First-principles data

| Compound | Space group | Case | Method | Result |
|---|---|---|---|---|
| Ga3Al2Sb3As2 | R3m, No. 160 | - | MACE-MPA-0 (machine-learned potential) | VRH shear modulus G 26.33 GPa; Hill-averaged Young's modulus 67.93 GPa; elastic constant C11 94.21 GPa; elastic constant C12 35.34 GPa; elastic constant C13 29.71 GPa; elastic constant C33 107.1 GPa |
| LaRh3B | Pm-3m, No. 221 | at 4 GPa | GGA-PBE | electronic DOS in a window of about ±0.2 eV centered on the Fermi energy 0.727 states/eV per atom; VRH shear modulus G 67.93 GPa; Hill-averaged Young's modulus 181.3 GPa; elastic constant C11 312.1 GPa; elastic constant C12 117.3 GPa; elastic constant C44 53.18 GPa |